First-principles data

CsLaAl4Si4 [P-3m1] / DFT (r2SCAN) / ΔE_f: -0.3 eV/atom
orthorhombic LB4 [Imm2] / DFT (r2SCAN) / net spin moment: 0.0 Bohr magnetons per atom
KP2N3F2 [P31m] / hybrid DFT (HSE06) / calculated band-gap energy: 6.7 eV
PbFe2F6 [Fddd] / r²SCAN+U / ΔE_f: -2.5 eV/atom